First-principles data

| Formula | Symmetry | Theory | Remark | Formation energy referenced to the C2/m phases of PtNiS4 and PtPdS4 [meV per atom] |
|---|---|---|---|---|
| Pt2NiPdS8 | P-1 | LDA | doubtful: it relaxed to a cell whose proportions differ from the given one's by over 8% | 1.568 |